DFT results

- SiO2 layer on Si0.75Ge0.25(110) strained to match silicon in-plane, Si dangling bond (backed by three Si, a centre of the Pb family) with added Cl near the interface, within Si0.75Ge0.25, 1.0 Å from interface no. 1: DFT-r2SCAN (remark: one site in one model; shallow levels aren't counted; a lower structure may be missing) stable charge state for EF from EV to EC in Si0.75Ge0.25 0.00 e
- P at the Si site near the interface of HfO2/SiO2 on Si0.75Ge0.25(001) pseudomorphic to Si, distance into Si0.75Ge0.25 from interface 1: 7.3 Å (upper (001) face of Si0.75Ge0.25, SiO2 overlayer): HISS (remark: one site in one model; shallow levels aren't counted) stable charge state for EF from EV to EC in Si0.75Ge0.25 1 e